RPBE on r2SCAN+rVV10 geometries gives ferroelectric t-PbZr0.5Ti0.5O3(001) (P4mm) between (001)-oriented vanadium plates with no voltage across them (17 cation planes thick, ending in PbO, ordered alloy, bcc V strained to fit the film, single domain) (remark: not checked against measurements; the electrode is strained by up to 5.3%; an interface reacted) an E⊥ in the film (normal to the film plane, negative if opposing P) of -1.0 MV/cm.
LDA on r2SCAN+rVV10 geometries gives a shorted FeCAP made of (001)-oriented Pca21 ZrO2 and W(110) electrodes (8 cation planes thick, bcc W strained to fit the film, abrupt single-domain model, polarization counted from cubic fluorite, with 1/2 H added for each outermost cation at its top interface, polarized away from the top interface) (remark: not checked against measurements) an E⊥ in the film (normal to the film plane, negative if opposing P) of 1.8 MV/cm.
PBEsol on r2SCAN+rVV10 geometries predicts that ferroelectric t-PbTiO3(001) (P4mm) between (001)-oriented copper plates with no voltage across them (16 cation planes thick, ending in TiO2 below and PbO above, fcc Cu strained to fit the film, abrupt single-domain model, polarized toward the top interface) (remark: not checked against measurements; the electrode is strained by up to 8.7%; a band edge is near the Fermi level in r2SCAN+rVV10, so carriers may spill into the film) has an E⊥ in the film (normal to the film plane, negative if opposing P) of -2.2 MV/cm.
PBEsol on r2SCAN+rVV10 geometries predicts that (001)-oriented tetragonal P4mm BaTiO3 sandwiched between SrO-terminated SrRuO3(001) (bottom) and Pt(001) (top), with the electrodes shorted (17 cation planes thick, ending in TiO2, cubic perovskite SrRuO3 and fcc Pt strained to fit the film, abrupt single-domain model, polarized away from the top interface) (remark: not checked against measurements; sensitive to spin; a band edge is near the Fermi level in r2SCAN+rVV10, so carriers may spill into the film) has an E⊥ in the film (normal to the film plane, negative if opposing P) of -0.8 MV/cm.
r2SCAN+rVV10 gives a polar Pca2_1 Hf0.5Zr0.5O2(001) slab between two RuAl(110) electrodes held at the same potential (8 cation planes thick, ordered alloy, CsCl-type RuAl strained to fit the film, abrupt single-domain model, polarization counted from cubic fluorite, with 1/2 F added for each outermost cation at its top interface, polarized away from the top interface) (remark: not checked against measurements) an E⊥ in the film (normal to the film plane, negative if opposing P) of 1.1 MV/cm.